Computed values

Q: What does transition-state theory on r2SCAN+rVV10 give for the reaction O-H* + O-ZrCl3* → (O)2ZrCl2* + HCl (later ligand exchange; following O-H* + ZrCl4 → O-ZrCl3* + HCl; the grafted Zr is bonded to one O and two OH of the surface) on hydroxylated alpha-Al₂O₃ (0001) surface with 15.3 bridging OH groups per square nanometre (surface cell area 1.37 nm²) (remark: this method missed its lab check on barriers; other bonds change too; the products lie above the transition state)?
A: The log10(k/s⁻¹) at 100 °C is -7.1, the log10(k/s⁻¹) at 200 °C is -2.8, the log10(k/s⁻¹) at 300 °C is 0.0 and the log10(k/s⁻¹) at 400 °C is 2.0.

Task: estimate the rev-vdW-DF2 on r2SCAN+rVV10 geometries result for one Mn atom on free-standing monolayer 1H-WSe2 with a vacancy of one W and three of its Se neighbours (cut from the upper face) (remark: the same calculation in r2SCAN+rVV10 missed its lab check).
Answer: E_ads at the most favorable site, referenced to the isolated atom, positive for binding 4.34 eV, energy at the top of the pass-through barrier, relative to the atom far from the sheet -4.20 eV, most favorable site energy, adatom on the perfect sheet as reference -3.98 eV and transition-state energy for passing through the sheet, relative to an adatom on the pristine sheet -3.83 eV

Task: estimate the HISS result for a Ga vacancy with added 2 H near the interface of amorphous SiO2 on amorphous InGaZnO4 (model 2) (within non-crystalline InGaZnO₄, 2.4 Å from interface no. 1) (remark: one site in one model; a metastable level in HSE06; the defect moves or rebonds away from this site; includes a wider rearrangement of the stack; the same calculation in HSE06 missed its lab check).
Answer: +3/+2 CTL referenced to the VBM of amorphous InGaZnO₄ 1.74 eV, +2/+1 CTL referenced to the VBM of amorphous InGaZnO₄ 1.63 eV and +1/0 CTL referenced to the VBM of amorphous InGaZnO₄ 2.51 eV

Task: estimate the CCSD(T)//ωB97X-D3(BJ) result for dissociative ionization of gaseous SbO₂Cl into SbO₂ + Cl⁺ + 2 e⁻ by electron impact (remark: not checked against measurements).
Answer: thermochemical threshold Eth(0 K) 15.58 eV

Task: estimate the RPBE ΔSCF on r2SCAN+rVV10 geometries result for a surface Si atom (bonded to 3 Co, and to N of the adsorbate; level with the adsorbate-free surface's top heavy atom) beside intact adsorbed NMe3 on CoSi₂(111) (bare, Si-Co-Si termination) (surface coverage 0.91 nm⁻²) (remark: its lab check passed, but had no case like this).
Answer: Si 2p3/2 core-level binding energy (CLBE, Fermi-level reference, aligned to one measured peak) 99.46 eV and ΔEB(Si 2p3/2) relative to the substrate line -0.03 eV

Task: estimate the LAK on r2SCAN geometries result for an O atom (bonded to 1 In and 2 Ga; 3.56 Å from the defect) at interstitial H (charge +1; as a hydroxyl; nearest metals Ga at 2.3 Å, Zn at 2.5 Å, Zn at 2.6 Å, Ga at 2.6 Å and Zn at 2.8 Å) in a-InGaZnO₄ obtained at a quenching rate of 270 K ps⁻¹ (remark: such values missed their lab check; a learned potential made the glass; includes a lasting rearrangement of the glass).
Answer: ¹⁷O quadrupolar coupling constant C_Q 5.26 MHz

Task: estimate the BEEF-vdW on rev-vdW-DF2 geometries result for an ordered monolayer of the carboxylic acid C5H10O2 (R-COOH → RCOO* + ½ H2, R = butyl) on unmodified copper (111) (3.64 molecules/nm², 1 per cell) (remark: this kind of calculation missed its lab check; such changes were mostly too negative).
Answer: Φ_coated − Φ_uncoated -0.77 eV

Task: estimate the HSE06 hybrid DFT result for the point defect V(As) in GaAs (gallium arsenide) (charge 0, spin 1/2, about Cs symmetry, nucleus: As with 4 Ga at 2.44 to 2.48 Å, 2.48 Å from the atom with the most spin, mean of 2 alike) (remark: this charge is never the stable one; the isotropic part lacks core polarization; in a test radical the isotropic part was over 25% off the all-electron value).
Answer: isotropic hyperfine coupling to arsenic-75 124 MHz and ⁷⁵As anisotropic HFCC (A∥ − A_iso)/2 17.4 MHz

Q: What does r2SCAN meta-GGA give for the 14 Zn atoms in amorphous In-Ga-Zn oxide (In:Ga:Zn = 3:1:1) (defect-free, quenched sample 1) (remark: not checked against measurements; a learned potential made the glass)?
A: The site-to-site standard deviation of the initial-state zinc 1s core-level shift is 0.24 eV, the min. Zn 1s ΔEB (initial state, vs. mean) is -0.27 eV and the highest initial-state Zn 1s core-level shift (CLS) with respect to the atoms' mean binding energy is 0.43 eV.

Q: What does DFT (PBEsol) give for (In, Ta) co-doped monoclinic HfO₂ (P21/c) with 6.25% In and 6.25% Ta on the cation sites (fully relaxed, single Hf₂₈In₂Ta₂O₆₄ SQS) (remark: not checked against measurements)?
A: The mean high-frequency relative permittivity is 5.01.

Task: estimate the RPBE on r2SCAN+rVV10 geometries result for one Sc atom on substrate-free monolayer 1H-WS₂ with one vacant W site (remark: the same calculation in r2SCAN+rVV10 missed its lab check).
Answer: E_ads at the most favorable site, referenced to the isolated atom, positive for binding 9.56 eV and most favorable site energy, adatom on the perfect sheet as reference -8.38 eV

Q: What does RPBE + dilute-defect thermodynamics give for the Cu-Al compound CuAl₂ (space group I4/mcm, #140) (0.2 at.% Al-rich) (remark: the same calculation in r2SCAN missed its lab check on diffusion in compounds)?
A: The apparent activation energy for diffusion parallel to c by the Al vacancy mechanism at 300 °C, formation and migration energies combined is 1.87 eV, the apparent activation energy for diffusion parallel to c by the Cu vacancy mechanism at 300 °C, formation and migration energies combined is 1.08 eV, the total effective activation energy Qc for diffusion parallel to the c axis by the Al antisite/vacancy defect pair at 300 °C, sum of formation and migration terms is 1.09 eV, the effective activation energy for divacancy-mediated diffusion along the c axis at 300 °C (formation + migration) is 2.13 eV, the effective activation energy of Al interstitial diffusion along the c axis at 300 °C (formation + migration) is 2.01 eV and the effective activation energy of Cu interstitial diffusion along the c axis at 300 °C (formation + migration) is 1.98 eV.